crystal, space group, method, remark, "E_mix (ref. Ti₃Si₂ and Zr₃Si₂, both P4/mbm) [meV per atom]"
Si2 Ti1 Zr2, P4/mbm, vdW-DF, doubtful: it includes the strain energy of another functional's geometry, -8.223